Q: What does r²SCAN give for AcNpN3 [R-3c, no. 167]?
A: The hole mass (in the ab plane) is 0.93 m_e and the hole mass (along c) is 1.2 m_e.

Q: What does r2SCAN+rVV10 give for Cs3Sc3NpSe8 [R-3m, no. 166]?
A: The hole mass (in the ab plane) is 2.6 m_e and the hole mass (along c) is 36 m_e.

Q: What does r2SCAN+rVV10 give for UIBrF [R3m]?
A: The hole mass (in the ab plane) is 26 m_e.

Q: What does r²SCAN give for SrSbF7 [P-1]?
A: The hole mass (along a) is 1.1 m_e.